Computed values

(0001) plane of low quartz (α-SiO2) with a silanol number of 9.7 OH/nm² (all geminal), ordered monolayer of the silanetriol C11H26O3Si (O-H* + R-Si(OH)3 → O-Si(OH)2R* + H2O, R = undecyl)
functional: rev-vdW-DF2
remark: this kind of calculation missed its lab check; the silanes aren't cross-linked; at one density or more, includes a rearrangement of the surface
preferred areal density based on per-molecule energy (3.25 versus 4.87): 4.87 molecules/nm²

NH2 adsorbed on bare Ge(100), with buckled dimers (p(2×2)), coverage 0.78 per nm², intact
functional: r2SCAN+rVV10
shortest adsorbate–surface N–Ge distance: 1.84 angstrom
largest N-H bond length change upon adsorption: -0.013 angstrom

Sn_4 cluster on the clean AlN(10-10) surface, lowest-energy 2D structure, lying flat
functional: r2SCAN+rVV10
shortest Sn-Sn distance in the cluster: 2.96 angstrom
shortest interatomic distance to N in the surface: 2.25 angstrom
net atomic charge summed over the cluster, Bader method: 0.20 e
cluster net spin magnetic moment from Hirshfeld analysis: 0.0 μB
E_adh, frozen free-cluster reference (positive = bound): 8.03 eV

dissociation of WSCl3 into WSCl2 and Cl in the gas phase
functional: PBE0-D3(BJ)//ωB97X-D3(BJ)
remark: not checked against measurements; a ground state's spin is unsure
bond dissociation energy at 0 K: 3.83 eV

amorphous InGaZnO4 of low density (5.53 g/cm³), O atom (neighbours Zn at 1.82 Å (which has 3 O), Zn at 1.90 Å (4 O), In at 2.14 Å (5 O)), defect-free, quenched sample 2, 1 eV broadening, energy scale calibrated to ZnO's measured peak
functional: r2SCAN with half a core hole
remark: such values missed their lab check; a learned potential made the glass
rising-edge energy at 0.25 Mb in the O K-edge absorption spectrum: 531.56 eV
E_centroid (O K-edge XAS, 528–548 eV): 538.85 eV
position of the 1st of 3 absorption peaks at the O K edge: 533.5 eV
E_peak (O K-edge XAS, 2nd of 3 peaks): 536.5 eV
E_peak (O K-edge absorption, peak 3 of 3): 543.6 eV

dissociative attachment of a free electron to AsO2H (gas phase, products AsO2⁻ and H)
functional: r2SCAN-D4//ωB97X-D3(BJ)
remark: not checked against measurements
thermodynamic threshold energy at 0 K: -1.00 eV

Pd adatom on free-standing 1H-WSe2 monolayer with a WSe_3 vacancy cut from the upper face, one W removed with three of its Se neighbours
functional: r2SCAN+rVV10
remark: this method missed its lab check
E_b at the lowest-energy site, relative to the free atom (positive = bound): 4.96 eV
transition-state energy relative to the isolated atom, for passage through the sheet: -4.41 eV
energy change on moving one Pd atom from the bulk to its most stable site: -0.52 eV
energy relative to bulk Pd at the transition state for passing through: 0.03 eV
energy at the global minimum site vs. adatom on the pristine sheet: -2.70 eV
transition-state energy of through-layer migration, adatom on the pristine layer as reference: -2.15 eV

wz-AlN with a cation-site Sc concentration of 41.7%, biaxially strained (0%) (0001) film, single Al28Sc20N48 SQS, coherent polarization reversal through the layered hexagonal phase
functional: r2SCAN+rVV10
remark: not checked against measurements
polarization switching barrier: 169.7 meV per formula unit
total energy change on polarization reversal with the dopant configuration frozen: -2.6 meV per formula unit

Mo self-diffusion along the coincidence interface of Mo(110) with N-terminated wurtzite AlN(000-1), near-coincidence 6:5 cell, rotated through 19.5°, AlN layer under 1.4% and -0.6% in-plane strain
functional: GGA-PBEsol
remark: the same calculation in r2SCAN missed its lab check; an idealized interface
activation energy Q for diffusion parallel to [-111], incl. any defect formation: 2.32 eV
activation energy Q for diffusion parallel to [1-12], incl. any defect formation: 2.32 eV
activation energy in the easiest direction minus the bulk value: -1.90 eV

tetragonal rutile tin dioxide, Sc at the Sn position (ScSn), N_defect = 1e20 cm^-3, charge state -1, free-carrier scattering omitted
functional: PBEsol (partly with r2SCAN force constants) + T-matrix and Boltzmann transport
remark: the same calculation in r2SCAN missed its lab check on dopants that give free carriers
average defect scattering rate of 1.5 THz phonons from mass contrast alone: 0.34 ns⁻¹
average defect scattering rate of 2 THz phonons from mass contrast alone: 1.2 ns⁻¹
average defect scattering rate of 3 THz phonons from mass contrast alone: 8.3 ns⁻¹
average defect scattering rate of 4 THz phonons from mass contrast alone: 31 ns⁻¹
average defect scattering rate of 6 THz phonons from mass contrast alone: 38 ns⁻¹
average defect scattering rate of 8 THz phonons from mass contrast alone: 64 ns⁻¹

orthorhombic Lu2Ir3Si5 (space group Ibam, #72), crystal structure from r2SCAN, cell edges c, a, b in order of increasing length
functional: LAK
ballistic-limit conductance per cross-sectional area, current crossing the (001) plane: 0.292 ×10¹⁵ S/m²
ballistic-limit conductance per cross-sectional area, current crossing the (100) plane: 0.224 ×10¹⁵ S/m²
ballistic-limit conductance per cross-sectional area, current crossing the (010) plane: 0.242 ×10¹⁵ S/m²
ballistic-limit conductance per cross-sectional area, current crossing the (110) plane: 0.245 ×10¹⁵ S/m²
ballistic-limit conductance per cross-sectional area, current crossing the (101) plane: 0.282 ×10¹⁵ S/m²
ballistic-limit conductance per cross-sectional area, current crossing the (011) plane: 0.279 ×10¹⁵ S/m²

amorphous mixed oxide of indium, gallium and zinc in the atomic proportions 2:2:1, O atom (of a hydroxyl; neighbours Ga at 1.86 Å (which has 4 O), Ga at 1.92 Å (6 O); H at 0.996 Å; 1.0 Å from the defect) at interstitial H (charge +1; as a hydroxyl; nearest metals Ga at 2.3 Å, Ga at 2.4 Å, Ga at 2.6 Å, Zn at 2.7 Å and In at 2.7 Å), spectrum broadened by 1 eV, photon energies calibrated using the experimental ZnO peak
functional: LAK with a full core hole on r2SCAN geometries
remark: not checked against measurements; a learned potential made the glass
maximum cross section σ_max of the sole O K-edge absorption peak: 1.53 Mb